Calculated properties

## monoclinic ZrO2 in P21/c, Ge on Zr's site, charge +1, spin 1/2, about C1 symmetry, nucleus: Zr with 7 O at 2.03 to 2.22 Å, 2.21 Å from the atom with the most spin
HSE results
remark: the isotropic part is numerically unsure by about 3 MHz; the isotropic part lacks core polarization
⁹¹Zr Fermi contact term A_iso: 9.57 MHz